Formula & Space group & Method & Result \\
\hline
Cs4Sn2Te7 & C2/c & r2SCAN+rVV10 & Vzz(Sn) -10.3 ×10²¹ V/m²; tin electric field gradient (EFG) asymmetry parameter 0.92 \\
CaLa2Ni6Pt3 & R-3m & DFT-r2SCAN & La NQCC (absolute value) 15.8 MHz; frequency of the uppermost La NQR line 3.38 MHz; Vzz(Ni) -1.88 ×10²¹ V/m²; nickel electric field gradient (EFG) asymmetry parameter 0.87; Ni NQCC (absolute value) 7.36 MHz; frequency of the uppermost Ni NQR line 4.12 MHz \\
Ba2LaO6W & C2/m & r2SCAN+U & mean Bader charge on barium atoms 1.58 e; mean Bader charge on lanthanum atoms 2.08 e; mean Bader charge on tungsten atoms 2.87 e; mean Bader charge on oxygen atoms -1.35 e \\
V4Mo3 & R-3m & DFT-r2SCAN & elastic stiffness C11 291 GPa; elastic stiffness C12 193 GPa; elastic stiffness C13 199 GPa; elastic stiffness C33 289 GPa; elastic stiffness C44 86.6 GPa; elastic stiffness C14 -35.9 GPa \\
GeNbZr2 & P4/mmm & DFT-r2SCAN & 4d orbital population per Zr atom (occupied states) 3.1; barycentre of the filled part of the Zr 4d band referenced to the Fermi energy -1.60 eV; 4d orbital population per Nb atom (occupied states) 4.3; barycentre of the filled part of the Nb 4d band referenced to the Fermi energy -1.22 eV; 4s orbital population per Ge atom (occupied states) 1.3; barycentre of the filled part of the Ge 4s band referenced to the Fermi energy -8.79 eV \\
La6S3Se2Te & C2/m & r2SCAN+rVV10 & average atomic basin volume of lanthanum from Bader analysis 23.3 Å³; average atomic basin volume of tellurium from Bader analysis 39.4 Å³; average atomic basin volume of selenium from Bader analysis 33.6 Å³; average atomic basin volume of sulfur from Bader analysis 28.1 Å³ \\
SrPtSn2 & P21/m & DFT-r2SCAN & elastic stiffness C11 94.3 GPa; elastic stiffness C12 33.3 GPa; elastic stiffness C13 50.3 GPa; elastic stiffness C22 118 GPa; elastic stiffness C23 69.4 GPa; elastic stiffness C33 123 GPa \\
LaYPd4Sn2 & P-6m2 & DFT-r2SCAN & elastic stiffness C11 176 GPa; elastic stiffness C12 88.6 GPa; elastic stiffness C13 71.7 GPa; elastic stiffness C33 130 GPa; elastic stiffness C44 35.5 GPa \\